With DD-PBE0 on HSE06 geometries, we obtain for the F-Ti pair (FO–TiHf) in orthorhombic HfO2 in Pca21 (charge -1, spin 1, on the O site with 3 Hf at a mean 2.10 Å, about C1 symmetry, nucleus: Hf with 7 O at 2.06 to 2.22 Å, 3.37 Å from the atom with the most spin) (remark: the electron may be partly the host's own) a net spin on the atom (in its Voronoi cell) of 0.009 electrons.
With HSE06 hybrid DFT, we obtain for Sc on Si's site next to interstitial C in 4H-SiC in P63mc (4H polytype, charge -2, spin 1/2, on the quasi-cubic site of Si, about Cs symmetry, nucleus: Si with 4 C at 1.86 to 1.89 Å, 4.41 Å from the atom with the most spin, mean of 2 alike) a net spin on the atom (in its Voronoi cell) of 0.009 electrons, a net s spin on the atom (in its PAW sphere) of 0.001 electrons, a net p spin on the atom (in its PAW sphere) of 0.004 electrons and a net d spin on the atom (in its PAW sphere) of 0.001 electrons.